formula	space group	system	theory	remark	result
AgPF6	No. 225	-	DFT-PBEsol	-	ρ 3.144 g/cm³; average distance from each atom to its closest neighbor 1.729 Å; cell parameter a 8.114 Å; average nearest-neighbor distance at the 6-coordinate Ag site 2.428 Å
KIrS2	R3m	-	DFT-PBEsol	-	Debye temperature from elastic constants 311.6 K
InAl3P2Sb2	No. 156	-	r2SCAN+D3(BJ)-ATM	-	volume 25.8 A^3/atom
Rb4SSe	No. 166	at the lattice parameters of Cs4SSe	DFT-HSE06	-	computed lowest direct band-gap energy E_dir 2.518 eV
HgCd3S2Te2	No. 156	-	DFT-PBEsol	without LO-TO splitting	ω_max(Γ) 273 1/cm
Nb3Ti3Ge2Si	No. 189	-	DFT-PBEsol	without LO-TO splitting	ω_max(Γ) 488 1/cm
K2CaHfS4	P2/m	-	sX-LDA	-	computed lowest direct band-gap energy E_dir 1.636 eV; hole eff. mass (directional harmonic avg.) 0.524 mₑ
HfGeO4	No. 65	20 GPa	DFT-HSE06	-	computed bandgap 3.75 eV
Al2PAs	No. 122	-	PET-OMat-S+D3(BJ) (machine-learned potential)	-	lowest optical-branch frequency at the BZ center (negative for an imaginary mode) 102.0 1/cm
SiSb2Se4	R-3m	-	DFT-HSE06	-	computed bandgap 0.35 eV
ZrHf2Se4Te2	P3m1	on the lattice of ZrPt2Se4Te2	TM	-	computed bandgap 0.00 eV
Cu2HgSnSe2Te2	No. 42	-	DFT-HSE06	-	volume 27.7 A^3/atom
Al2CTe	No. 122	-	DFT-r2SCAN	-	CBM effective mass 0.29 mₑ
NbAgGa2 intermetallic	No. 123	-	DFT-PBEsol	-	intrinsic resistivity at 300 K 10.3 micro-ohm cm
AuAg2In	I-4m2	-	DFT-r2SCAN	-	in-plane ρ0 × λ (⊥ c) 9.882 10⁻¹⁶ Ω m²; ρ0λ along c 8.324 10⁻¹⁶ Ω m²
thallium cadmium zinc fluoride (Tl2CdZnF6)	No. 225	-	DFT-r2SCAN	-	CBM effective mass 0.57 mₑ
SrMgTiPt2	I-4m2	-	MACE-MPA-0 (machine-learned potential)	-	ΔEf -0.76 eV atom⁻¹
ScSnTe3	P-31m	-	DD-r2SCANH	-	computed lowest direct band-gap energy E_dir 1.145 eV
Y4Al3N7	R3m	-	DFT-r2SCAN	-	lowest optical-branch frequency at the BZ center (negative for an imaginary mode) 36.82 1/cm
strontium nickel copper antimonide (Sr2NiCuSb2)	No. 187	+1.2% (0001) biaxial strain	DFT-r2SCAN	-	out-of-plane strain ε⊥ for the (0001) orientation -0.850 %
TaTiRu10 intermetallic	No. 44	-	DFT-PBEsol	-	bulk modulus B 302 GPa
In5P2As2Sb	No. 44	-	DFT-r2SCAN	-	polycrystalline transverse sound velocity 2.347 km s⁻¹; Debye temperature from elastic constants 254.7 K
cesium zinc bismuth bromide (CsZnBiBr6)	No. 149	at the lattice parameters of CsCdBiBr6	DFT-PBEsol	-	computed lowest direct band-gap energy E_dir 3.440 eV
yttrium indium gallium nitride (YIn3GaN5)	No. 160	-	DFT-HSE06	-	volume 15.2 A^3/atom
SrCuTeF	P4/nmm	+1.2% uniaxial strain along [100]	r2SCANh	-	computed lowest direct band-gap energy E_dir 2.421 eV
Al6PAs5	No. 115	-	DFT (LDA)	-	CBM effective mass 0.31 mₑ
Zr2VS2Se4	No. 156	-	DFT (LDA)	-	DOS within ~0.2 eV of EF 0.379 states/eV per atom; spin polarization ratio near the Fermi energy 51.12 %; maximum local spin moment 1.080 Bohr magnetons
D022 TaPt3	No. 139	-	DFT (LDA)	-	ΔEf -0.73 eV atom⁻¹
GeSi2	I41/amd	-	SOGGA11	-	ΔEf 0.01 eV atom⁻¹
rhombohedral BaBiO3	No. 148	+2.25% (11-20) biaxial strain	DFT-r2SCAN	doubtful: the cells may differ in a second way, such as a distortion that only some of them made, so their differences needn't come from the stated change	energy relative to the unstrained structure 5.690 meV per atom
magnesium yttrium tin nitride (MgY2SnN4)	No. 121	-	DFT-HSE06	-	computed bandgap 2.16 eV
magnesium zirconium nitride (MgZr3N)	No. 221	-	DFT-r2SCAN	-	Poisson's ratio (Hill) 0.276; longitudinal sound speed in the polycrystalline material 6.357 km s⁻¹; polycrystalline transverse sound velocity 3.538 km s⁻¹; Debye temperature from elastic constants 443.8 K